Calculated properties

Cs3RbLi2In2I12 [R3m, #160]; r2SCAN; formation energy: -1.39 eV/atom
InCu3O2 [R-3m, #166], at 10 GPa; PET-OMAD-S (machine-learned potential); lowest optical phonon at the zone centre (negative if imaginary): 75.55 cm⁻¹
Li2MnCu2O4 [Cmcm, #63]; PBE+U; magnetic moment: 0.33 μB/atom
KLaHf2O6 [I-42m, #121]; LAK (remark: doubtful); electron effective mass: 2.36 m_e
NiVO3 [Cmcm, #63]; PBEsol (remark: doubtful); volume: 13.2 Å³/atom
Sn3S2Se4 [P-3m1, #164]; RPBE; theoretical smallest direct gap: 0.987 eV
Si5C3Ge2 [I-4m2], at 1.5 GPa; PBE (remark: doubtful: the k-mesh, or the interpolation on it, may be too coarse); density of states within about 0.2 eV of the Fermi level: 0.161 states/eV per atom
molybdenum diselenide (MoSe2), ultrathin sheet, on the lattice of MoS2; PBEsol; electron affinity: 3.82 eV